intermetallic Sc2W [No. 227]
functional: r2SCAN
remark: the magnetic order is undecided
maximum local moment m_max: 0.23 Bohr magnetons
saturation magnetization: 0.00 T
absolute spin polarisation at the Fermi level: 0.00 %
energy gain of the FM state over the most stable alternative spin configuration: -2 meV per magnetic atom